Simulation summary

wurtzite ZnO, Pd$_{\mathrm{Zn}}$, charge -1, spin 1/2, about Cs symmetry, nucleus: Zn with 4 O at 1.95 to 1.98 Å, 2.96 Å from the atom with the most spin, mean of 2 alike by DD-PBE0 on HSE06 geometries -> C$_{Q}$(⁶⁷Zn) -7.09 MHz, Voronoi atomic spin population ρ 0.009 electrons